Calculated properties

Compound, Symmetry, Method, Result
Fe2Ir, "Cmcm, no. 63", DFT-r2SCAN, wavelength (dip in reflectance) 480 nm; reflectance (dip in reflectance) 50 %
Li6CuB4O10, "P-1, no. 2", DFT-HSE06, calculated least direct gap 4.94 eV